formula & case & functional & remark & energy difference ΔE with respect to the AbA BaB stacking order [meV per unit cell] \\
\hline
bilayer of WSSe (Se-W-S from the bottom) on MoSSe (S-Mo-Se from the bottom) midway between AbA BaB and AbA CbC stacking & stacking notation starts at the bottom, capitals mark anions, common in-plane lattice imposed on the layers & HSE06-D3(BJ) on r2SCAN+rVV10 geometries & not checked against measurements; sensitive to the layer spacing, which this method didn't relax & 42.75 \\